| formula | symmetry | case | method | remark | result |
|---|---|---|---|---|---|
| gas-phase reaction Al(C2H5)F2 → AlHF2 + C2H4 | - | - | transition-state theory on CCSD(T)//PBE0-D3(BJ) with Lindemann falloff | the same calculation in ωB97M-V missed its lab check on main-group rates | log10 of the rate constant in s⁻¹ at 300 °C in 100 Pa of N2 -3.3 |
| H-saturated Si0.5Ge0.5(100)-(2×1) with one H per dimerized surface atom | - | band of the bend of GeH bonded to three Si (2 modes per cell), cell area 1.2 nm² | r2SCAN+rVV10 | one random arrangement of the alloy | lowest harmonic normal-mode frequency within the band 560 cm^-1; max. harmonic freq. in the band 575 cm^-1 |
| layered h-ZnO (constrained to planar sheets) | - | at the equilibrium lattice parameters | r2SCAN+rVV10 | - | mean atomic charge of Zn from Bader analysis 1.31 e; mean atomic charge of O from Bader analysis -1.31 e |
| layered hexagonal (held flat) GaN with Er on 33.3% of the cation sites | - | stress-free, one quasi-random Ga32Er16N48 cell | r2SCAN+rVV10 | - | volume per cation site 25.63 Å3; c/a ratio 1.351 |
| Mg-Ta co-doped wurtzite GaN with 25% Mg and 12.5% Ta on the cation sites | - | fully relaxed Ga30Mg12Ta6N48 supercell, one special quasi-random structure | HSE | not checked against measurements | √(C_33^D/ρ) 6.78 km/s |
| amorphous InGaZnO4 | - | Zn atom (bonded to 5 O; 2.52 Å from the defect) at interstitial H (charge +1; as a hydroxyl; nearest metals Ga at 2.4 Å, Zn at 2.4 Å, Zn at 2.5 Å, Zn at 2.8 Å and Ga at 2.9 Å) | r²SCAN | such values missed their lab check; a learned potential made the glass | ⁶⁷Zn NQCC (C_Q) -21.7 MHz; η_Q 0.67 |
| H at an interstitial site in amorphous In-Ga-Zn oxide (In:Ga:Zn = 2:1:2 at. ratio) | - | sample mean | HSE06 (relaxed in HSE06) + transition-state theory with r2SCAN prefactors | a learned potential made the glass; the activation energy is too high, to judge by measurements | diffusion activation energy of the defect (charge state +1, 100–400 °C) 1.25 eV |
| the gas-phase reaction Mo((CH3)3CN)2(N(CH3)2)2 → Mo((CH3)3CN)2(CH3NCH2) + HN(CH3)2 | - | - | ωB97M-V//PBE0-D3(BJ) | this method missed its lab check on main-group barriers; the saddle lies below the separated products | activation enthalpy ΔH‡ at 298 K, one step 167.5 kJ/mol |
| the gas-phase reaction WCp(CO)2(NO) → WCp(CO)2 + NO | - | - | a collision-limit estimate on ωB97M-V//PBE0-D3(BJ) | not checked against measurements; unsure, as CCSD(T) disagrees; a ground state's spin is unsure | maximum possible log10 k∞ at 200 °C, k∞ in s⁻¹ -19.0; maximum possible log10 k∞ at 300 °C, k∞ in s⁻¹ -12.3; maximum possible log10 k∞ at 400 °C, k∞ in s⁻¹ -7.5 |
| H2S adsorbed on zinc-blende ZnS(110), with one H2S for each top Zn, a third of them split into SH and H | - | coverage 0.82 per nm², intact | r2SCAN+rVV10 | - | shortest H···acceptor distance in an S-H···S hydrogen bond from the adsorbate 2.63 Å; largest Δd(S-H) on adsorption 0.009 Å |
| substitutional Mn on Si sites at the Σ11 (113)[1-10] STGB in fluorite CoSi2 | - | solute concentration per unit boundary area: 1.07 nm⁻² | r2SCAN + Landauer transport | this method missed its lab check on pure metals' clean boundaries; what a magnetic solute adds depends strongly on the functional; may not be converged | segregation-induced change in GB specific resistance -0.37 fΩ m²; area-specific resistance 1.62 fΩ m²; mean electron reflection probability 56.5 %; conductance per area from the Landauer formula 0.3491 ×10¹⁵ S/m² |
| gaseous FeCpEt(CO)⁺ | - | cation of: carbonyl(cyclopentadienyl)(ethyl)iron | ωB97M-V//ωB97X-D3(BJ) | - | 2S+1 (ground state) 2 |
| amorphous Si3N4 with 4.3 NH2 and 4.3 NH per nm² | - | reaction N-H* + WOCl4 → N-WOCl3* + HCl, 1.16 nm² cell | rev-vdW-DF2//r2SCAN+rVV10 | r2SCAN+rVV10 missed its lab check on barriers; its edge-sharing tetrahedra may be unusually reactive; one patch of a glass that a learned potential made; the saddle may be that of another motion; the slab has a lower form | energy of the transition state with respect to the separated reactants -0.48 eV |
| rutile-phase TiO2 with 1 substitutional Zr on the Ti sublattice per 8-formula-unit supercell | - | (001) thin film, -2% in-plane biaxial strain, C2/m structure, parent rutile axes a ≤ b | r2SCAN+rVV10 | this method missed its lab check; functionals disagree on whether it's polar; r2SCAN+rVV10 missed a lab check of how strain shifts anatase's soft mode; undoped rutile TiO2 comes out much too soft | ω_soft (E ∥ a) 18 cm^-1; soft TO mode frequency for E ∥ b 18 cm^-1; polar soft-mode frequency ω_SM along c 54 cm^-1; relative weight of the soft mode in the phonon part of the permittivity (E ∥ a) 0.20; fractional soft-mode contribution to ε_ion along b 0.20; proportion of the ionic dielectric response along c arising from the soft phonon 0.24 |
| Mo(CH2CCH2) on Mo(111) | - | - | rev-vdW-DF2 | - | net atoms-in-molecules (AIM) charge of the adsorbate -0.74 e; ΔΦ_ads at an area of 1.2 nm² per adsorbate -0.16 eV; highest harmonic vibrational frequency of the adsorbate 2955 cm^-1 |
| gaseous HN3 | - | name: hydrazoic acid | ωB97M-V//ωB97X-D3(BJ) | - | energy of the relaxed cation relative to the cation at the neutral geometry -0.05 eV |
| MoCl5···B(OH)(OSiH3)2 reactant complex leading to Mo(OB(OSiH3)2)Cl4 and HCl in the gas phase | - | doublet; second reactant: a molecular model of boron's hydroxyl; surface modeled: silica | PW6B95-D3(BJ)//ωB97X-D3(BJ) | not checked against measurements | H_rel (298 K, separated reactants as zero) -48.0 kJ/mol |
| isolated neutral Ge–La atom pair | - | μ < 0 if La is δ−, lowest-energy electronic solution found | scalar-relativistic r2SCAN | - | dipole moment at R = 2.2 Å 5.48 D; dipole moment at R = 2.4 Å 6.27 D |
| bare W(110) | - | reaction Hf(NMe2)4 → C8H23HfN4* + H* (by C-H scission; Hf(NMe2)4 = tetrakis(dimethylamido)hafnium) at a full inhibitor layer of CF3COOH (bound by CF3COOH → C2OF3* + O* + ½ H2; 3.4 per nm²), 1.48 nm² cell, gas at 10 Pa | transition-state theory on optB88-vdW//r2SCAN+rVV10 | not checked against measurements; a product has no bond to the surface, and might desorb; from a constrained structure, not a true saddle; with estimated vibrations | log k_b (base 10, backward reaction, s⁻¹) at 250 °C 9.4 |
| bare Ru(0001) | - | reaction Ru(tmm)(CO)3 → Ru(tmm)(CO)2* + CO* (Ru(tmm)(CO)3 = tricarbonyl(trimethylenemethane)ruthenium) at a full inhibitor layer of thiophene (bound by thiophene → C4H4S*; 2.5 per nm²), less one molecule per cell,, 1.57 nm² cell, gas at 10 Pa | transition-state theory on rev-vdW-DF2//r2SCAN+rVV10 | not checked against measurements; from a constrained structure, not a true saddle; the inhibitors move aside, over an unknown barrier; the top may be a constrained point on the way into the layer; with estimated vibrations | log10 of the net rate per site in s⁻¹ at 150 °C, ignoring competing reactions -0.3; log10 of the net rate per site in s⁻¹ at 250 °C, ignoring competing reactions -0.4; log10 of the net rate per site in s⁻¹ at 350 °C, ignoring competing reactions -0.4 |
| aqueous Ge-O scission with HF as the etching species (GeH2(SiH3)-OH cluster for SiGe) | - | 3 additional explicit H₂O, etchant at 1 mol L⁻¹, associative reaction path | DLPNO-CCSD(T)/CBS//B3LYP-D4 plus ωB97M-V/SMD solvation | this method missed its lab check | Δ‡G at 25 °C (greatest increase from the reactants or any preceding local minimum) 84.0 kJ/mol; per-bond log10 TST rate (rate in s⁻¹) for 1 M etchant at T = 25 °C -1.9 |
| monoclinic hafnium(IV) oxide | P2_1/c | arsenic substitutional on oxygen (AsO), charge +2, spin 1/2, on the O site with 3 Hf at a mean 2.08 Å, about C1 symmetry, nucleus: As with 1 O at 1.91 Å and 3 Hf at 2.56 to 2.83 Å, part of the defect and with the most spin | HSE | this charge is never the stable one; the isotropic part lacks core polarization; in a test radical the isotropic part was over 25% off the all-electron value | smallest-magnitude principal value of the ⁷⁵As hyperfine tensor -18.3 MHz; ⁷⁵As principal hyperfine coupling constant of intermediate magnitude -32.0 MHz; ⁷⁵As A-tensor principal value A_3 (ordered by increasing magnitude) 614 MHz |
| gaseous SiHFClI | - | name: chlorofluoroiodosilane | ωB97X-D3(BJ) | - | ∠Cl–Si–I 110 °; ∠F–Si–H 109 °; ∠F–Si–I 109 °; ∠H–Si–I 111 ° |
| C adatom on the Si-terminated Mo3Si(110) surface | - | 1.5 C/nm², most stable site | RPBE on rescaled rev-vdW-DF2 geometries | the same calculation in rev-vdW-DF2 missed its lab check on pure metals | reaction energy ΔE for CH4(g) + * → C* + 2 H2(g) (negative if exothermic) 2.70 eV |
| gas-phase dissociative electron attachment e⁻ + GeCl2(NCMe) → GeCl(NCMe)⁻ (as loosely held pieces) + Cl | - | NCMe: acetonitrile | r2SCAN-D4//ωB97X-D3(BJ) | not checked against measurements | minimum energy thermochemically required for the reaction at 0 K 2.68 eV |
| gas-phase reaction InH2(OiPr) → InH3 + Me2CO | - | - | transition-state theory on r2SCAN-D4//PBE0-D3(BJ) | not checked against measurements; the saddle lies below the separated products | decadic logarithm of k∞ in s⁻¹ at a temperature of 200 °C 3.5; decadic logarithm of k∞ in s⁻¹ at a temperature of 300 °C 5.1; decadic logarithm of k∞ in s⁻¹ at a temperature of 400 °C 6.3 |
| gaseous tris(trimethylsilyl)antimony (Sb(SiMe3)3) | - | Sb atom (bonded to 3 Si), isolated gas-phase molecule | RPBE ΔSCF on r2SCAN+rVV10 geometries | its lab check passed, but lacked some of these elements | Sb 3d5/2 BE shift from Sb with 3 bonded H neighbors in SbH3 vapor -2.56 eV |
| OH-terminated amorphous SiO2 (4.1 OH nm⁻²) | - | reaction [C6H4N3]* + HfCl4 → Cl* + [C6H4N3]HfCl3 at a full inhibitor layer of benzotriazole (bound by benzotriazole + OH* → C6H4N3* + H2O; 2.1 per nm²), less one molecule per cell,, lateral cell area 1.45 nm², under 10 Pa of gas | transition-state theory on r2SCAN+rVV10 | not checked against measurements; an unconfirmed saddle; one patch of a glass that a learned potential made; the reference layer relaxed to a lower form; the slab has a lower form; with estimated vibrations | log10 of the net rate per site in s⁻¹ at 150 °C, ignoring competing reactions -7.6; log10 of the net rate per site in s⁻¹ at 250 °C, ignoring competing reactions -3.7; log10 of the net rate per site in s⁻¹ at 350 °C, ignoring competing reactions -2.4 |
| asymmetric (2 -3 5)/(-1 0 -1) boundary between MnP-type NiSi grains misoriented by 104° with carbon in interstitial boundary sites | - | MLIP stability rank 1/147 (rank 1 most stable), solute coverage 0.79 atoms/nm² | r²SCAN | may depend on the cell's size | d_min(C-Si) 1.84 Å; q_Bader(C solute) -2.67 e; Voronoi volume of the C solute 9.7 Å3 |
| non-crystalline Si2N2O | - | reaction Si-O + H2O → Si-OH + H-O of one molecule with one Si-O bond, for one reaction site picked to give a low-energy product, where O joining 2 Si at 89° is displaced from Si bonded to 2 O and 2 N, breaking a 1.67 Å bond | r2SCAN+rVV10 | not checked against measurements; a learned potential made the glass | initial-state energy (molecule next to the bond) referenced to the free gas and the bare glass 0.02 eV |
| gas-phase reaction FeCpH(CO)2 → FeH(CO)2 + Cp | - | - | a collision-limit estimate on ωB97M(2)//PBE0-D3(BJ) | not checked against measurements; far from the other functionals; a ground state's spin is unsure | maximum possible log10 k∞ at 200 °C, k∞ in s⁻¹ -47.5; maximum possible log10 k∞ at 300 °C, k∞ in s⁻¹ -35.2; maximum possible log10 k∞ at 400 °C, k∞ in s⁻¹ -26.5 |
| Si-terminated TaSi2(10-12) with one Ta atom 0.8 Å below the surface replaced by C | - | structural relaxation displaces carbon from the site | BEEF-vdW on rescaled rev-vdW-DF2 geometries | the same calculation in rev-vdW-DF2 missed its lab check on pure metals; metastable, as a structure with a displaced host atom lies over 1 eV lower; reference state: a host atom moved far off its site; reference state: metastable, as the impurity lies lower away from the site | seg. energy (ref. like site at depth 4.2 Å, negative favors this site) -1.59 eV |